Computed values

Li3Ga (Fm-3m)
functional: WC
average DOS within approximately ±0.2 eV of the Fermi level: 0.400 states/eV per atom
⟨vF⟩: 8.033 10⁵ m/s

Zr2VS2Se4 (P3m1)
functional: rVV10
average DOS within approximately ±0.2 eV of the Fermi level: 0.384 states/eV per atom
degree of spin polarisation around EF: 75.56 %
largest atomic spin magnetic moment: 1.284 Bohr magnetons

LaAgAl6 (P4/mmm)
functional: r2SCAN meta-GGA
average DOS within approximately ±0.2 eV of the Fermi level: 0.259 states/eV per atom

Hf2V3Pt (R-3m)
functional: OFR2
average DOS within approximately ±0.2 eV of the Fermi level: 0.804 states/eV per atom

Ge2Si3C3 (P3m1), under +4.5% shear between [11-20] and [1-100]
functional: MS-PBEl
average DOS within approximately ±0.2 eV of the Fermi level: 0.229 states/eV per atom
total energy per atom referenced to zero strain: 8.793 meV atom⁻¹
shear stress component: 4.968 GPa

SrLaAg2Ga2 (P-3m1), uniaxial [11-20] strain of +2.4%, laterally clamped
functional: r2SCAN+D3(BJ)-ATM
average DOS within approximately ±0.2 eV of the Fermi level: 0.834 states/eV per atom
total energy per atom referenced to zero strain: 3.527 meV atom⁻¹
uniaxial stress (+ tensile, − compressive): 1.982 GPa

Ti6Ga2N (I4/mmm)
functional: BLYP
average DOS within approximately ±0.2 eV of the Fermi level: 1.240 states/eV per atom

PdNb2S4Se2 (C2/m), -1% uniaxial deformation along [010]
functional: vdW-DF-cx
average DOS within approximately ±0.2 eV of the Fermi level: 0.173 states/eV per atom

YHfNi4Ga2 (P-6m2)
functional: GGA-PBEsol
average DOS within approximately ±0.2 eV of the Fermi level: 0.648 states/eV per atom
GH: 55.68 GPa
Hill-averaged Young's modulus: 146.9 GPa
elastic tensor component C11: 236.2 GPa
elastic tensor component C12: 117.8 GPa
elastic tensor component C13: 86.31 GPa

Er2CuAu (Fm-3m)
functional: r2SCAN meta-GGA
average DOS within approximately ±0.2 eV of the Fermi level: 1.770 states/eV per atom
⟨vF⟩: 1.622 10⁵ m/s
degree of spin polarisation around EF: -70.82 %
largest atomic spin magnetic moment: 2.772 Bohr magnetons

Ti2CuAg3 (P-6m2), +0.75% isotropic strain within the (11-20) plane
functional: vdW-DF-cx
average DOS within approximately ±0.2 eV of the Fermi level: 0.761 states/eV per atom
total energy per atom referenced to zero strain: 1.511 meV atom⁻¹
avg. in-plane stress (+ = tension): 1.801 GPa

Hf2TiN (P63/mmc)
functional: r2SCAN+rVV10
average DOS within approximately ±0.2 eV of the Fermi level: 0.777 states/eV per atom

dicobalt carbide (Pnnm), -2.25% (001) biaxial strain, out-of-plane dimension fixed
functional: LAK
average DOS within approximately ±0.2 eV of the Fermi level: 0.871 states/eV per atom
total energy per atom referenced to zero strain: 18.06 meV atom⁻¹
avg. in-plane stress (+ = tension): -14.75 GPa

Ta3NbCN3 (Pm)
functional: HSE06 hybrid DFT
average DOS within approximately ±0.2 eV of the Fermi level: 0.354 states/eV per atom

BaZn2InSn (I-4m2), fixed BaAu2InSn cell
functional: r2SCAN meta-GGA
average DOS within approximately ±0.2 eV of the Fermi level: 0.364 states/eV per atom
free-carrier plasma energy averaged over all directions: 4.862 eV
ωp (basal plane): 5.525 eV
intraband plasma frequency ωp (E ∥ c): 3.139 eV
mean ρ0 × λ over crystal directions: 17.54 10⁻¹⁶ Ω m²
ρ0λ within the basal plane: 14.24 10⁻¹⁶ Ω m²

Zr2SbS (R3m), fixed Ti2SbS cell
functional: r2SCAN meta-GGA
average DOS within approximately ±0.2 eV of the Fermi level: 0.455 states/eV per atom
⟨vF⟩: 6.157 10⁵ m/s
free-carrier plasma energy averaged over all directions: 5.371 eV
ωp (basal plane): 5.319 eV
intraband plasma frequency ωp (E ∥ c): 5.473 eV
mean ρ0 × λ over crystal directions: 11.52 10⁻¹⁶ Ω m²